Calculated properties

crystal & symmetry & theory & result \\
\hline
Cr$_2$Ir$_9$Mn & P$\bar{1}$, #2 & r²SCAN & product of resistivity and electron mean free path along the least favourable axis 18.6 ×10⁻¹⁶ Ω m² \\
Se$_3$Sn$_2$ & P$\bar{3}$m1, #164 & r2SCAN+rVV10 & product of resistivity and electron mean free path along the least favourable axis 38.7 ×10⁻¹⁶ Ω m² \\
Eu2Sn3O8 & C2/m & r²SCAN & product of resistivity and electron mean free path along the least favourable axis 236 ×10⁻¹⁶ Ω m² \\
Al$_2$Pd$_9$Pt & P4/mmm, #123 & r²SCAN & product of resistivity and electron mean free path along the least favourable axis 16.7 ×10⁻¹⁶ Ω m² \\
CuPtRhZr & Pmmm, #47 & r²SCAN & product of resistivity and electron mean free path along the least favourable axis 36.8 ×10⁻¹⁶ Ω m² \\
NiZn$_{15}$ & P$\bar{6}$m2, #187 & r²SCAN & product of resistivity and electron mean free path along the least favourable axis 13.5 ×10⁻¹⁶ Ω m² \\
BiInSc$_6$ & P4/mmm, #123 & r²SCAN & product of resistivity and electron mean free path along the least favourable axis 31.4 ×10⁻¹⁶ Ω m²; transport spin polarization P$_t$ 2 % \\
AsGaTi$_4$ & P4/mcc, #124 & r²SCAN & product of resistivity and electron mean free path along the least favourable axis 32.5 ×10⁻¹⁶ Ω m² \\
GaLa$_4$OZn & Cmcm, #63 & r²SCAN & product of resistivity and electron mean free path along the least favourable axis 28.9 ×10⁻¹⁶ Ω m² \\
Cu12AuGa3 & P4/mmm & r²SCAN & product of resistivity and electron mean free path along the least favourable axis 10.4 ×10⁻¹⁶ Ω m² \\
Ba$_3$Cl$_2$Ge & Immm, #71 & r2SCAN+rVV10 & product of resistivity and electron mean free path along the least favourable axis 241 ×10⁻¹⁶ Ω m² \\
O$_6$RuSr$_2$Ta & C2/m, #12 & r²SCAN & product of resistivity and electron mean free path along the least favourable axis 47.2 ×10⁻¹⁶ Ω m²; transport spin polarization P$_t$ -100 % \\